Computed values

r²SCAN+U gives ZnNi9O10 (P-1, #2) a shear modulus μ of 104 GPa and a tensile modulus of 267 GPa.
r2SCAN predicts that spinel nickel orthogermanate has a magnetic moment per atom of 0.00 Bohr magnetons per atom.
r2SCAN gives Sc3As2Se (Immm, #71) a cell volume per atom of 20.5 Å^3/atom.
r2SCAN predicts that GaAl3O6 (Ia-3, #206) has a heat of formation of -2.95 eV/atom.
r2SCAN gives NiCu3Ga4Al4 (R-3m, #166) a calculated Eg of 0.00 eV.
r2SCAN gives lithium iron arsenide (LiFeAs) (I-4m2, #119) a magnetic moment per atom of 0.00 Bohr magnetons per atom.
HSE06 gives Cu9Cd3GeSb3S13 (R3, #146) a calculated minimum direct band gap of 2.18 eV, a density of 4.92 g/cm^3 and a ΔE vs. competing phases of 19 meV per atom.
r²SCAN+rVV10 gives a (120) slab of MgGa2SiAs4 (P222_1, #17) an ionisation energy of 5.29 eV.
r²SCAN+rVV10 predicts that MgSn4Sb (P6/mmm, #191) has a density of 6.51 g/cm^3, a ΔE vs. competing phases of 149 meV per atom, a cohesive energy of 3.07 eV/atom and a D(EF) of 0.47 per eV per atom.
HSE06 gives TlYTe2 (R-3m, #166) a calculated Eg of 1.03 eV.
r²SCAN+U predicts that NaMo2O4 (P-1, #2) has a heat of formation of -1.93 eV/atom.
HSE06 gives SrAc2Si2O8 (R-3m, #166) a calculated Eg of 6.15 eV.
r2SCAN gives LaDyTi2O5S2 (I4mm) a heat of formation of -3.19 eV/atom.
r2SCAN predicts that ZnAl3SiN5 (P222_1, #17) has a shear modulus μ of 131 GPa and a tensile modulus of 326 GPa.
r2SCAN gives SrTi2O5 (Pmmn, #59) (temperature: 300) a κL,c(300 K) from DFT (r2SCAN) + phonon BTE of 4.26 W/mK.
rev-vdW-DF2 gives ScZr2N2S2 (R-3m, #166) a magnetic moment per atom of 0.00 Bohr magnetons per atom.
phonons alone in PBEsol, with the spins held in order, at 300 K predicts that FeNiPt (Imm2, #44) has a phonon-limited electrical resistivity at room temperature of 4.56 uOhm cm and a phonon-limited electron mean free path at room temperature of 34.0 nm.
r²SCAN+rVV10 predicts that Cu2Al2Te3Se (Fmm2) has a heat of formation of -0.46 eV/atom.
r2SCAN gives MgSc(CN2)N (R3m, #160) a density of 3.07 g/cm^3, a ΔE vs. competing phases of 71 meV per atom and a cohesive energy of 5.78 eV/atom.
an optimally tuned hybrid (PBE-based) gives ScGaAs2 (Pmc21) a short-range HFX fraction αSR (tuned) of 24.3 % and a spread of the WF selected for tuning of 3.11 Å².
Boltzmann equation in r²SCAN, with As's mass set to 12 gives Th3P4-type Th3As4 (temperature: 300, mass of: As, mass: 12.0) an orientation-averaged phonon thermal conductivity at room temperature from the Boltzmann transport equation using r²SCAN and a modified mass for one element of 4.27 W/mK, a r2SCAN Boltzmann-transport lattice thermal conductivity κl along the best-conducting direction at room temperature after mass substitution on one element of 4.27 W/mK, a κ_lat along the lowest-conductivity axis (T = 300 K, BTE, r²SCAN, mass of one atomic species changed) of 4.27 W/mK, a lattice thermal conductivity anisotropy κ_max/κ_min at room temperature with one element's mass changed (BTE, r2SCAN) of 1.00, a κ_lat (avg., isotopically pure, 300 K, r2SCAN-BTE, mass of one element modified) of 4.27 W/mK and a mean relative phonon linewidth at room temperature (BTE, r2SCAN, one element's mass changed) of 2.11 %.
isotropic Eliashberg theory in r²SCAN gives Ti6Nb2CN7 (R-3m) (spin-orbit: if heavy) a superconducting critical temperature Tc from the isotropic Eliashberg equations of 17.2 K.
r²SCAN+U gives RhVO4 (P43) a shear modulus μ of 54 GPa and a tensile modulus of 145 GPa.
r2SCAN gives CsHfZr3As2Te4 (Pm, #6) a heat of formation of -1.24 eV/atom.